Calculated properties

| Crystal | Case | Theory | Remark | Quadrupole coupling C_Q of ¹⁷O [MHz] |
|---|---|---|---|---|
| amorphous Ga-Zn-O with Ga:Zn = 5:1 | O atom (bonded to 3 Ga; 3.07 Å from the defect) at an O vacancy with one H 3.9 Å away (charge -1; as H on metal; the missing O was bonded to 2 Ga and 2 Zn; the metals nearest to the vacant site are Ga at 1.4 Å, Ga at 1.7 Å, Ga at 2.1 Å, Ga at 3.0 Å and Ga at 3.6 Å) | HSE06 on r²SCAN geometries | such values missed their lab check; a learned potential made the glass; metals trap two of the electrons | -6.07 |